Simulation summary

formula  symmetry  system  functional  result
Fe<sub>7</sub>Co<sub>4</sub>Ga  No. 2  -  r2SCAN  density 8.27 g/cm³; energy above competing phases 53 meV/atom; cohesive energy 4.67 eV/atom; states at Fermi level 0.42 per eV per atom
SrCuO<sub>2</sub>(O<sub>2</sub>)  No. 2  -  r2SCAN+U  net magnetic moment 0.0 μB per atom
Cu<sub>2</sub>ZnSiTeS<sub>3</sub>  No. 8  -  BSE on r2SCAN  linear dichroism of the S K edge 0.31 Mb; depth of the S K edge's first peak under the conduction band by the Bethe-Salpeter equation -0.6 eV
Fe<sub>5</sub>Al<sub>4</sub>Si  No. 12  gap: HSE06, wavelength: 365, period: 100, width: 30, height: 150  r2SCAN, with independent particles  film's refractive index n at 365 nm 2.55; film's extinction coefficient k at 365 nm 1.94
Li2TeO4  P4122  -  r2SCANh  formation energy -1.7 eV per atom
SrCa<sub>2</sub>Mg  No. 99  -  r2SCAN  net magnetic moment 0.0 μB per atom
Rb<sub>3</sub>MgH<sub>5</sub>  No. 140  -  r2SCAN+rVV10  density 2.55 g/cm³; energy above competing phases 20 meV/atom; cohesive energy 2.09 eV/atom
MgGaAlTe<sub>4</sub>  No. 82  -  r2SCAN  electronic permittivity by r2SCAN 6.94
Cu2Ga2Se3S  C2  -  Boltzmann equation in the hybrid HSE06  share of the lattice thermal conductivity that is tunnelling between modes at 300 K by the Boltzmann equation in HSE06 1.75 %; ratio of the best direction's lattice thermal conductivity to the worst's at 300 K by the Boltzmann equation in HSE06 1.14; lattice thermal conductivity in its worst direction at 300 K by the Boltzmann equation in HSE06 5.78 W/(m K); mean width of the phonons, as a share of their frequency, at 300 K by the Boltzmann equation in HSE06 2.16 %; mean lattice thermal conductivity in HSE06 at 300 K 6.11 W/(m K)
L12 MgAg<sub>3</sub>  No. 221  -  r2SCAN  formation energy -0.1 eV per atom
RbSmS<sub>2</sub>  No. 166  -  r2SCAN  shear modulus 27 GPa; Young's modulus 68 GPa
KNaMg<sub>2</sub>Si<sub>4</sub>O<sub>10</sub>F<sub>2</sub>  No. 12  -  HSE06  theoretical band gap 7.3 eV
SrMgAg<sub>2</sub>  No. 194  -  r2SCAN  net magnetic moment 0.0 μB per atom
Ca2GaSi3  Imm2  -  PBEsol with the coupling to phonons  Sommerfeld coefficient γ 6.79 mJ/(mol K²)
BaCo3(P2O7)2  P21/c  -  Boltzmann equation in r2SCAN+U  share of the lattice thermal conductivity that is tunnelling between modes at 300 K by the Boltzmann equation in r2SCAN+U 17.00 %; mean width of the phonons, as a share of their frequency, at 300 K by the Boltzmann equation in r2SCAN+U 2.00 %
LaMgGa  No. 189  -  r2SCAN+rVV10  density 5.09 g/cm³; energy above competing phases -44 meV/atom; cohesive energy 3.57 eV/atom; states at Fermi level 0.16 per eV per atom
kesterite Cu<sub>2</sub>ZnSiTe<sub>4</sub>  -  -  HSEsol  formation energy -0.3 eV per atom
Li5NbO5  C2/m  -  harmonic phonons in HSE06 (as a correction to r2SCAN's)  highest phonon at Γ without the LO shift by HSE06 753 cm⁻¹; most imaginary phonon (negative, or 0 if there is none) by HSE06 -31 cm⁻¹; lowest optical phonon at Γ (negative if imaginary) by HSE06 -29 cm⁻¹; lowest phonon among the waves that double the cell (negative if imaginary) by HSE06 -31 cm⁻¹; top of the phonon spectrum by HSE06 868 cm⁻¹
hexagonal delafossite CuScO<sub>2</sub>  -  gap: HSE06, wavelength: 589, thickness: 500  r2SCAN with independent particles and HSE06's gap, at long wavelengths  long-wave refractive index by independent particles 2.19; long-wave birefringence by independent particles 0.160
Ca<sub>3</sub>GaAs<sub>3</sub>  No. 62  -  r2SCAN  formation energy -1.2 eV per atom
Sc3AgO  Imma  -  r2SCAN  volume 17 Å³ per atom
WMo<sub>2</sub>(010) slab  No. 69  -  r2SCAN  work function 4.7 eV
VAu<sub>4</sub>  No. 87  -  r2SCAN  formation energy -0.1 eV per atom
Ti<sub>3</sub>NbO<sub>8</sub>  No. 10  -  r2SCAN+rVV10  shear modulus 106 GPa; Young's modulus 275 GPa